First-principles data

With hybrid DFT (HSE06), we obtain for Pd_Ga in wurtzite gallium nitride (charge +1, spin 1, about C3v symmetry, nucleus: Ga with 4 N at 1.93 to 2.00 Å, 3.23 Å from the atom with the most spin, mean of 3 alike) (remark: the isotropic part lacks core polarization) a smallest-magnitude principal value of the ⁶⁹Ga hyperfine tensor of 5.82 MHz, a gallium-69 hyperfine parameter along the principal axis of second-strongest coupling of 6.30 MHz and a ⁶⁹Ga principal hyperfine coupling constant (largest in magnitude) of 9.57 MHz.